First-principles data

Crystal & Symmetry & Functional & v$_{L}$ (polycrystal) [km s⁻¹] & Transverse acoustic velocity v$_{T}$ in polycrystalline form [km s⁻¹] & Debye temperature derived from elastic moduli [K] \\
\hline
In3Ga2AsP4 & Imm2 & DFT (PBEsol) & 4.984 & 2.761 & 318.9 \\